Computed values

a-InGaZnO₄ (cooled at 270 K/ps) with interstitial H, number of atoms: 168, sample index: 7 by HSE06 (relaxed in HSE06) + transition-state theory with r²SCAN prefactors (remark: a learned potential made the glass; the activation energy is too high, to judge by measurements) => activation energy of the defect's diffusivity (charge +1, 100 to 400 °C) 1.29 eV, log10 of the diffusivity's Arrhenius prefactor in cm²/s (charge +1, 100 to 400 °C) -0.5